Calculated properties

Within B2GP-PLYP-D3(BJ)//ωB97X-D3(BJ), the reaction ZrF₂(OH)₂(g) + e⁻ → ZrF₂(OH)⁺(g) + OH(g) + 2e⁻ (remark: not checked against measurements) is found to have a thermodynamic threshold energy at 0 K of 12.86 eV.
Within PBEsol + Landauer transport, the Σ19 (532)[-111] symmetric tilt grain boundary in fcc Cu (remark: the same calculation in r2SCAN missed its lab check) is found to have an AR of 0.161 fΩ m², a mean electron reflection probability of 15.5 % and a Landauer conductance per unit area of 0.9602 ×10¹⁵ S/m².
Within r2SCAN, a freestanding 0.8 nm thick membrane with (0001) surface orientation, made of molybdenum phosphide (MoP) [#187] (5 atomic planes, both outermost planes Mo, [11̄00] transport at 300 K) (remark: not checked against measurements; magnetic here, unlike the bulk, perhaps spuriously; functionals differ widely on its moments) is found to have a G_ball/W (ΔE_F = -0.2 eV) of 9.46 G₀/nm, a G_ball/W (ΔE_F = -0.1 eV) of 8.98 G₀/nm, a G_ball/W (ΔE_F = +0.1 eV) of 6.59 G₀/nm and a G_ball/W (ΔE_F = +0.2 eV) of 7.48 G₀/nm.
A freestanding 0.84 nm thick membrane with (001) surface orientation, made of nickel monosilicide (NiSi) [#62] (12 atomic layers thick, terminated on each side by Si 0.59 Å above the next Ni plane before relaxation, ordered top-side O adsorption at 5.9×10¹⁴ atoms/cm², [100] transport at 300 K) was studied in RPBE on rescaled r2SCAN geometries (remark: not checked against measurements; for the clean film: a slightly lower magnetic state may exist), where its fraction of the adsorbate-free film's ballistic conductance along the same lattice direction equals 0.834.
MeOH adsorbed on GaN(0001), with OH on three in four of the top Ga atoms and H2O on the rest (intact molecule, surface coverage 0.95 nm^-2) was studied in r2SCAN+rVV10 (remark: not checked against measurements; the slab has an unscreened polarization field; the surface is metastable, as it has a lower form), where its E_slab+ads − E_slab − E_ads,free equals -0.80 eV.
Within r2SCAN, an In atom (bonded to 6 O; 3.98 Å from the defect) at an O vacancy (charge 0; the missing O was bonded to 1 In, 1 Ga and 2 Zn; nearest metals Zn at 1.5 Å, Ga at 1.7 Å, In at 1.9 Å, Zn at 2.6 Å and Zn at 3.6 Å) in amorphous In-Ga-Zn-O (In:Ga:Zn = 2:1:2) (remark: such values missed their lab check, which had only other elements; a learned potential made the glass) is found to have a ¹¹⁵In quadrupolar coupling constant C_Q of 270 MHz and an EFG asymmetry parameter η of 0.52.
Within r2SCAN+rVV10, adsorbed Co(CO)₃(NO) on bare W(110) (intact molecule, surface coverage 0.88 nm^-2) is found to have a largest change in carbon-oxygen bond length on adsorption of 0.126 Å.
wurtzite Ga₀.₆₇Sc₀.₃₃N(0001) sandwiched between short-circuited Ti(0001) electrodes (8 cation planes thick, ordered alloy with zigzag chains of the rarer cation, hcp Ti strained to fit the film, single domain, planes counted from the interface that the polarization points away from) was studied in r2SCAN+rVV10 (remark: not checked against measurements; an electrode reconstructed; an interface reacted), where its out-of-plane polar cation–anion displacement in cation layer 1 equals 3.04 Å, its out-of-plane polar cation–anion displacement in cation layer 2 equals 0.61 Å, its out-of-plane polar cation–anion displacement in cation layer 3 equals 0.60 Å, its out-of-plane polar cation–anion displacement in cation layer 4 equals 0.59 Å, its out-of-plane polar cation–anion displacement in cation layer 5 equals 0.59 Å and its out-of-plane polar cation–anion displacement in cation layer 6 equals 0.61 Å.
Within transition-state theory on rev-vdW-DF2//r2SCAN+rVV10, the reaction O-H* + B2H6 → O-B2H5* + H2 (first ligand exchange) on α-cristobalite SiO₂(101) with single silanols (one OH per surface Si) at 4.9 per nm² (lateral cell area of 1.63 nm²) (remark: r2SCAN+rVV10 missed its lab check on barriers; a lower path may exist; other bonds change too) is found to have a log10(rate/s⁻¹) per free site from the gas at 1 Torr, 100 °C of -7.2, a log10(rate/s⁻¹) per free site from the gas at 1 Torr, 200 °C of -5.3, a log10(rate/s⁻¹) per free site from the gas at 1 Torr, 300 °C of -4.0, a log10(rate/s⁻¹) per free site from the gas at 1 Torr, 400 °C of -3.1, a log10 of the rate constant in s⁻¹ from the adsorbed state at 100 °C of 0.0 and a log10 of the rate constant in s⁻¹ from the adsorbed state at 200 °C of 2.4.
an isolated neutral Li–Os atom pair (lowest state identified, negative values mean the osmium end is negative) was studied in scalar-relativistic r2SCAN, where its dipole moment at a separation of 0.4 Å equals 1.25 D, its dipole moment at a separation of 0.45 Å equals 1.42 D, its dipole moment at a separation of 0.5 Å equals 1.58 D, its dipole moment at a separation of 0.6 Å equals 1.86 D, its dipole moment at a separation of 0.7 Å equals 1.98 D and its dipole moment at a separation of 0.8 Å equals 1.88 D.
an isolated neutral Mg–Pd atom pair (lowest-energy spin-unrestricted solution found) was studied in scalar-relativistic r2SCAN, where its ⟨S²⟩ at 0.5 Å equals 2.01, its ⟨S²⟩ at 0.6 Å equals 2.01, its ⟨S²⟩ at 0.7 Å equals 2.06, its ⟨S²⟩ at 0.8 Å equals 2.04, its ⟨S²⟩ at 0.9 Å equals 2.01 and its ⟨S²⟩ at 1 Å equals 2.00.
amorphous InGaZnO4 of low density (4.75 g/cm³) was studied in HSE06 (remark: a learned potential made the glass), where its relative contribution of In orbitals to the top valence state equals 2 %, its relative contribution of Ga orbitals to the top valence state equals 1 %, its relative contribution of Zn orbitals to the top valence state equals 12 % and its relative contribution of O orbitals to the top valence state equals 84 %.